DFT results

MgNi2P2 (I4/mmm) was studied in PBEsol, where its elastic stiffness constant C33 equals 268.0 GPa, its elastic stiffness constant C44 equals 39.85 GPa, its direction-averaged Drude plasma frequency equals 5.059 eV, its ω_p (basal plane) equals 4.712 eV, its c-axis Drude plasma frequency equals 5.691 eV and its (ρλ)_avg over directions equals 10.98 10⁻¹⁶ Ω m².
NaCaLuH6 (P-6) was studied in PET-OMat-S (machine-learned potential), where its ΔH_f equals -0.53 eV/atom.
Within PET-OMAD-S+D3(BJ) (machine-learned potential), ordered Ga₀.₂Al₀.₈As (R3m, rhombohedral) is found to have a volume of 22.2 Å3/atom.
Within r2SCAN+D3(BJ)-ATM+SOC, Cs3Ag3As2 (R-3m) is found to have a volume of 32.5 Å3/atom.